Cs2U3O8(TeO3)2 (P-1, triclinic) / r2SCAN meta-GGA / mean Bader charge (Cs) 0.91 e / mean Bader charge (U) 3.05 e / mean Bader charge (Te) 2.37 e / mean Bader charge (O) -1.12 e